[r2SCAN+rVV10] orthorhombic RbLa2CuS4 (Cmcm, orthorhombic): electrons per atom (filled shells, Rb 4p) = 6.0, band centre from the valence band top (filled shells, Rb 4p) = -10.50 eV, electrons per atom (filled shells, La 5d) = 1.8, electrons per atom (filled shells, La 4f) = 0.2, band centre from the valence band top (filled shells, La 4f) = -1.67 eV, electrons per atom (filled shells, Cu 3d) = 9.7
[r2SCAN+U+rVV10 shifted to the HSE06 gap] tetragonal Rb2MoIBr5 (I4mm, tetragonal): refractive index at 589 nm (across c) = 2.70, refractive index at 589 nm (along c) = 2.09